First-principles data

compound	symmetry	system	theory	remark	result
Si(100)-(2×1), with one H on each dimer atom	-	reaction RuCp2 → Ru(C5H5)* + C5H5* (with further changes of bonds, opening one of the surface's Si-Si bonds; RuCp2 = bis(cyclopentadienyl)ruthenium), 1.18 nm² cell, gas at 10 Pa	transition-state theory on r2SCAN+rVV10	this method missed its lab check on sticking probabilities; a higher saddle may lie on the way; other bonds change too; the saddle covers only part of the step; with estimated vibrations	log10 of the forward prefactor in s⁻¹ at 250 °C, with the adsorbed state as the initial state 12.9; decadic logarithm of the rate coefficient in s⁻¹ for reaction out of the adsorbed state at 250 °C -11.1
a-HfO₂ with an OH site density of 6.7 sites/nm²	-	reaction EtOH → OEt* + H* (by O-H scission; EtOH = ethanol), 1.19 nm² cell	r2SCAN+rVV10	one patch of a glass that a learned potential made	Bader charge on the reacting Hf atom in the transition state 2.74 e; Bader charge on the reacting H atom in the transition state 0.62 e
MoO₂(NH)* dissociation to MoO(NH)* and O* on the Mo/N termination of β-Mo₂N(001)	-	-	harmonic transition-state theory on RPBE//rev-vdW-DF2	the saddle has no imaginary mode on a rigid slab	log₁₀ of the forward rate constant k_f (s⁻¹) at 200 °C 3.0; log₁₀ of the forward rate constant k_f (s⁻¹) at 300 °C 4.8; log₁₀ of the forward rate constant k_f (s⁻¹) at 400 °C 6.0; log10 of the reverse rate coefficient in s⁻¹ per surface site at 300 °C, for unit coverages of the reacting species 7.3
alpha-quartz SiO2	P3221	Be on Si's site, net spin 1 μB at charge -1 and 0 μB at charge -2	DFT-HSE06	-	mass-weighted structural difference ΔQ = (Σ m_i ΔR_i²)^½ between charge states -1 and -2 3.32 amu^½ Å; maximum atomic displacement between charge states -1 and -2 0.37 Å
Mo(110) (clean surface)	-	tricarbonyl(1,3-cyclohexadiene)ruthenium adsorbed, 1.12 nm² cell, gas at 10 Pa	transition-state theory on rev-vdW-DF2//r2SCAN+rVV10	this method missed its lab check on desorption	log10 θ_mol,eq (fractional, non-reactive) at 250 °C 0.0
amorphous InGaZnO4 (cooled at 3 K/ps)	-	O atom (bonded to 1 In, 2 Ga and 1 Zn; 2.64 Å from the defect) at an O vacancy holding one H (charge -1; as H on metal; the missing O was bonded to 2 Ga and 2 Zn; nearest metals Zn at 1.3 Å, Zn at 1.6 Å, Ga at 2.3 Å, In at 2.8 Å and Ga at 3.2 Å)	DFT-r2SCAN	such values missed their lab check; a learned potential made the glass; it may ionize in a larger cell; metals trap two of the electrons, and in HSE06 such forms are almost never as stable as charge +1	C_Q(¹⁷O) 3.58 MHz; asymmetry η_Q of the quadrupole coupling tensor 0.61
W(110) (clean surface)	-	reaction [C3H7O]* + Mo(CO)6 → [C3H7O]Mo(CO)5* + CO at a full inhibitor layer of isopropanol (bound by iPrOH → C3H7O* + ½ H2; 4.0 per nm²), less one molecule per cell,, 1.48 nm² cell, gas at 10 Pa	transition-state theory on r2SCAN+rVV10	not checked against measurements; from a constrained structure, not a true saddle; the top may be a constrained point on the way into the layer; with estimated vibrations	Arrhenius activation energy for reaction from the adsorbed state (250 °C) 0.78 eV; log10 of the forward prefactor in s⁻¹ at 250 °C, with the adsorbed state as the initial state 13.5; decadic logarithm of the rate coefficient in s⁻¹ for reaction out of the adsorbed state at 250 °C 6.0; log10 of the reactive sticking coefficient at 250 °C -9.0
the reaction SiH2(CH3)2* → SiH2CH3* + CH3* on Ru(0001)	-	-	r2SCAN+rVV10//rev-vdW-DF2	the same calculation in rev-vdW-DF2 missed its lab check; it probably has a faster way to split; only an estimate, as no saddle converged; a reactant or product has no intact minimum	E_a,app (from the gas-phase reactant) -2.58 eV
orthorhombic Ta₃S₂	Aem2	r2SCAN structure, axes c < a < b	r2SCAN + Boltzmann transport with a constant mean free path	this method missed its lab check; its Fermi surface is small, so slight doping could change this greatly; the bands' parts of the mean Hall coefficient nearly cancel, so unequal scattering could change even its sign; so anisotropic that a polycrystal's value can lie far from the mean	ordinary Hall effect (OHE) coefficient in a weak a-axis magnetic field at 295 K (negative for electrons) 289 ×10⁻¹⁰ m³/C; normal Hall coefficient at 295 K (low field along b, negative for n-type conduction) -0.592 ×10⁻¹⁰ m³/C; R_H (ordinary, B → 0, B ∥ c, T = 295 K, negative if electron-like) -121 ×10⁻¹⁰ m³/C; directionally averaged low-field Hall coefficient R_0 at T = 295 K 55.5 ×10⁻¹⁰ m³/C
amorphous Si₃N₄ with 4.3 NH₂ and 4.3 NH per 100 Å² of surface	-	bis(cyclopentadienyl)ruthenium adsorbed on a full inhibitor layer of acetic acid (bound by AcOH + NH2* → C2H3O2* + NH3; 4.3 per nm²), 1.16 nm² cell, gas at 10 Pa	transition-state theory on HSE06-D3(BJ)//r2SCAN+rVV10	not checked against measurements; one patch of a glass that a learned potential made; the slab has a lower form; with estimated vibrations	log10 θ_mol,eq (fractional, non-reactive) at 250 °C -5.4
neutral H atom interacting with a neutral Al atom in vacuum	-	lowest electronic state found, head-on collision, by centre-of-mass energy	scalar-relativistic PBE0	not checked against measurements	distance of closest approach r_0 at E = 1 eV 1.085 Å; distance of closest approach r_0 at E = 3 eV 1.005 Å; distance of closest approach r_0 at E = 10 eV 0.840 Å; distance of closest approach r_0 at E = 30 eV 0.622 Å; distance of closest approach r_0 at E = 100 eV 0.364 Å; distance of closest approach r_0 at E = 300 eV 0.212 Å